•Si≡C_3 centre near the polar-face 4H-SiC/SiO2 interface, 0.8 Å into the 4H-SiC from interface 1, the Si face, (0001), of 4H-SiC against SiO2, total charge 0, reaction: Si• + H2O → Si-OH + H; r²SCAN (remark: one path at one site in one model; the released atom ends up bonded, not free; not checked against measurements); activation energy of the forward reaction 1.20 eV; reverse barrier 2.68 eV; energy of the final state relative to the initial state -1.48 eV
SiO2/Si(001) interface (model 2), Si dangling bond (backed by three Si, a centre of the Pb family) near the interface, 1.1 Å into the Si from interface 1, total charge 0, reaction: Si-H → H in one of that atom's back bonds; HSE06 (remark: one path at one site in one model; this method missed its lab check); activation energy of the forward reaction 1.69 eV; reverse barrier 0.22 eV; energy of the final state relative to the initial state 1.47 eV